First-principles data

Formula & Space group & System & Method & Remark & Defect formation energy [eV] \\
\hline
Hf₃TaS₄Se₄ & Cm, monoclinic & neutral Se vacancy (site 4 of 4), 24-atom cell, from the pure elements & optB88-vdW & doubtful: it includes the strain energy of another functional's geometry & 3.66 \\
TaMo₂CrN₂ & P4mm, tetragonal & neutral Ta-on-Cr antisite defect, 24-atom cell, from the pure elements & OFR2 & doubtful: it includes the strain energy of another functional's geometry & -1.55 \\
TaWMoP₃ & Pmm2, orthorhombic & neutral W vacancy (site 1 of 2), 48-atom cell, from the pure elements & SOGGA & doubtful: it includes the strain energy of another functional's geometry & 1.94 \\
MoPt7 & I4/mmm & neutral Mo vacancy, 40-atom cell, Pt-rich & PET-MAD-S 1.6 (machine-learned potential) & - & -0.07 \\
ordered Hf₀.₂₅Zr₀.₅Ti₀.₂₅N & P3m1, trigonal & neutral N vacancy (next to 3 Hf and 3 Zr), 32-atom cell, from the pure elements & PBEsol & - & 3.62 \\
NbWV₂S₈ & P3m1, trigonal & neutral interstitial O atom, 36-atom cell, from the pure elements & vdW-DF-C09 & doubtful: it includes the strain energy of another functional's geometry & -0.46 \\
La₂OS₂ & Ibam, orthorhombic & neutral La self-interstitial, 30-atom cell, from the pure elements & SCAN+rVV10 & doubtful: it includes the strain energy of another functional's geometry & 2.70 \\
Sc₂Co₃Pt & R3̄m, rhombohedral & neutral interstitial O atom, 24-atom cell, from the pure elements & PBEsol & - & -2.30 \\
VW₄Ge₂Si₈ & Fmm2, orthorhombic & neutral Ge-on-W antisite defect (next to 3 Ge and 7 Si), 45-atom cell, from the pure elements & HSE06 & doubtful: it includes the strain energy of another functional's geometry & 4.50 \\
Ti₂FePt₂CuAl₂ & P4̄m2, tetragonal & neutral Ti-on-Al antisite defect, 32-atom cell, from the pure elements & r2SCAN & - & 0.94 \\
Hf₃Zr₃ZnBi₂ & P31m, trigonal & neutral Hf-on-Bi antisite defect, 27-atom cell, from the pure elements & HSE06 & doubtful: it includes the strain energy of another functional's geometry & 2.94 \\
Ba₂Ag₄Sn₃Bi & P4̄m2, tetragonal & neutral Ba-on-Ag antisite defect (site 2 of 3), 30-atom cell, from the pure elements & PET-OMAD-S (machine-learned potential) & - & 1.00 \\
YZr₂Cu₉ & R3̄m, rhombohedral & neutral Zr-on-Cu antisite defect (site 1 of 3), 36-atom cell, from the pure elements & PET-OMAD-S (machine-learned potential) & - & 0.46 \\
infinite-layer BaCuO₂ & - & neutral O vacancy, 32-atom cell, from the pure elements & SevenNet-0 (machine-learned potential) & - & 1.52 \\
ZrIrGa₅ & P4/mmm, tetragonal & neutral Ir-on-Ga antisite defect (11-fold site), 28-atom cell, from the pure elements & PET-OMat-S (machine-learned potential) & - & 0.26 \\
monoclinic La₂MnNiO₆ & - & neutral O vacancy (site 1 of 3), 40-atom cell, from the pure elements & PBEsol & - & 3.71 \\